DFT results

With DFT (r2SCAN), we obtain for Ba$_{4}$BiSbO$_{8}$ (space group Cmmm, no. 65) (remark: has imaginary modes) a high-frequency dielectric constant of 4.45, a refractive index n of 2.11, a birefringence of 0.024, a below-gap reflectance of 0.127, an electronic polarizability α$_{e}$ of 31.6 Å³ per formula unit and an ω$_{LO}$,max of 643 cm⁻¹.

With DFT (r2SCAN), we obtain for CaLa$_{4}$Cu$_{6}$S$_{10}$ (space group P-1, no. 2) a Fröhlich α (holes) of 1.37, a binding energy E$_{pol}$ of a hole polaron of 44 meV, a m* (hole polaron) of 1.1 mₑ and an average LO phonon energy of 31 meV.

With HSE06+SOC, we obtain for Ag$_{2}$Sc$_{2}$HfS$_{6}$ (space group P-31m, no. 162) an undoped Seebeck coefficient α at 900 K (scattering rate ∝ DOS) of 233 μV/K.

With DFT (r2SCAN), we obtain for CaLa$_{2}$B$_{10}$O$_{19}$ (space group C2, no. 5) a high-frequency dielectric constant of 2.96, a lattice contribution to the static dielectric constant of 5.50, a refractive index n of 1.72, a birefringence of 0.058, a below-gap reflectance of 0.070 and an electronic polarizability α$_{e}$ of 31.2 Å³ per formula unit.

As measured, AlAsO4 (P3121) has a formation enthalpy of -1431.1 kJ/mol (298.15 K). Calculations on AlAsO$_{4}$ (space group I-4, no. 82) with DFT (r2SCAN) yield an enthalpy of formation of -2.16 eV atom⁻¹.

With r2SCAN+U and HSE06, we obtain for NiIn$_{2}$GeO$_{6}$ (space group R3, no. 146) an ω$_{LO}$,max of 678 cm⁻¹.

Calculations on LaSeF (space group Pnma) (at 300 K) with r2SCAN+rVV10 yield a lattice thermal conductivity (k$_{L}$) of 3.4 W/(m K), a k$_{L}$ (no isotope scattering) of 3.4 W/(m K), a lattice thermal conductivity at a grain size of 100 nm of 2.5 W/(m K), a lattice thermal diffusivity (D$_{lat}$) of 2.2 mm²/s, a constant-volume heat capacity of 1.55 MJ/(m³ K) and a heat-capacity-weighted anharmonic linewidth-to-frequency ratio in percent of 3.3.

With DFT (r2SCAN), we obtain for CaZn$_{2}$TeO$_{6}$ (space group R3, no. 146) a refractive index for light polarized perpendicular to the c axis of 1.966 and an index of refraction for c-polarized light of 1.925.

Calculations on K$_{4}$HgSb$_{2}$ (space group R-3m, no. 166) (T = 300 K) with r2SCAN+rVV10 yield an intragranular κ$_{lat}$ along the a axis (grain size 100 nm) of 0.70 W/(m K), a single-grain lattice thermal conductivity κ$_{l}$ (b axis, 100 nm grain) of 0.70 W/(m K) and a κ$_{L}$ along c in a single 100 nm grain of 0.68 W/(m K).

With HSE06+SOC, we obtain for n-type carriers in x-Ca$_{2}$SiO$_{4}$ a thermoelectric power at 900 K and a carrier density of 1e+18 cm⁻³ of -549 μV/K, a thermoelectric power at 900 K and a carrier density of 1e+19 cm⁻³ of -353 μV/K and a thermoelectric power at 900 K and a carrier density of 1e+20 cm⁻³ of -169 μV/K.

Calculations on Ba$_{2}$Cu(AsO$_{4}$)$_{2}$ (space group C2/m, no. 12) with DFT (r2SCAN) yield a Ba root mean square displacement (1D RMSD) at 298 K of 0.098 angstrom, a Cu root mean square displacement (1D RMSD) at 298 K of 0.090 angstrom, an As root mean square displacement (1D RMSD) at 298 K of 0.088 angstrom and an O root mean square displacement (1D RMSD) at 298 K of 0.118 angstrom.

With DFT (r2SCAN), we obtain for DyCuS2 (space group Pnma) (at 300 K) a 50% thermal conductivity accumulation frequency at 100 nm grain size of 44 cm⁻¹ and a 90% thermal conductivity accumulation frequency at 100 nm grain size of 124 cm⁻¹.